Simulation summary

r2SCAN+rVV10 run on a 6-atom Pd cluster on Ru(0001), with a quarter layer of O in hcp hollows (2×2), lowest flat-lying form (remark: the slab's magnetism may be an artefact) finished: shortest Pd-Pd bond length in the cluster = 2.69 Å, shortest interatomic distance to Ru in the surface = 2.61 Å, total Bader charge of the cluster = -0.39 e, Hirshfeld net spin population N↑ − N↓ of the cluster = 0.0 Bohr magnetons, cluster–support adhesion energy, E_adh (gas-phase cluster fixed in the adsorbed geometry as reference, positive for binding) = 15.26 eV